Computed values

Crystal, System, Theory, Remark, Result
gas-phase reaction TaCl2(NH2)3 → TaCl(NH2)3 + Cl, -, ωB97M(2)//PBE0-D3(BJ), -, BDE at 298 K 417.6 kJ mol⁻¹
the gas-phase reaction Sn(NH2)(NMe2)3 → Sn(NH2)(NMe2)2 + NMe2, -, r²SCAN-D4//PBE0-D3(BJ), not checked against measurements, BDE at 298 K 186.2 kJ mol⁻¹
the gas-phase reaction W(NEt2)5 → W(NEt2)4 + NEt2, -, ωB97M(2)//PBE0-D3(BJ), not checked against measurements, BDE at 298 K 178.1 kJ mol⁻¹
gas-phase reaction ZnH(SiH3) → ZnH + SiH3, -, PBE0-D3(BJ), -, BDE at 298 K 278.5 kJ mol⁻¹; reaction entropy at 298 K and 1 bar 145 J/(mol K)
gas-phase reaction Sb(NMe2)3 → Sb(NMe2)2 + NMe2, -, r²SCAN-D4//PBE0-D3(BJ), not checked against measurements, BDE at 298 K 205.8 kJ mol⁻¹
gas-phase reaction InH2(OMe) → InH(OMe) + H, -, ωB97M-V//PBE0-D3(BJ), not checked against measurements, BDE at 298 K 296.2 kJ mol⁻¹; Gibbs free energy of reaction at 298 K and 1 bar 258 kJ mol⁻¹; Gibbs free energy of reaction at 500 K and 1 bar 232 kJ mol⁻¹; Gibbs free energy of reaction at 700 K and 1 bar 206 kJ mol⁻¹
gas-phase reaction Ge(NMe2)2(OH)2 → Ge(NMe2)(OH)2 + NMe2, -, r²SCAN-D4//PBE0-D3(BJ), not checked against measurements, BDE at 298 K 264.3 kJ mol⁻¹
gas-phase reaction ZrCl3I → ZrCl2I + Cl, -, CCSD(T)//PBE0-D3(BJ), not checked against measurements, BDE at 298 K 469.0 kJ mol⁻¹
gas-phase reaction Si(tBu)F3 → SiF3 + tBu, -, CCSD(T)//PBE0-D3(BJ), -, BDE at 298 K 387.1 kJ mol⁻¹
gas-phase reaction HfCl3(OSiH3) → HfCl3 + OSiH3, -, r²SCAN-D4//PBE0-D3(BJ), not checked against measurements, BDE at 298 K 562.0 kJ mol⁻¹
gas-phase reaction Cr(CO)5(CNMe) → Cr(CO)4(CNMe) + CO, CNMe: methyl isocyanide, r²SCAN-D4//PBE0-D3(BJ), this method missed its lab check, BDE at 298 K 185.1 kJ mol⁻¹
gas-phase reaction SiH3(NH2) → SiH3 + NH2, -, ωB97M(2)//PBE0-D3(BJ), not checked against measurements, BDE at 298 K 433.6 kJ mol⁻¹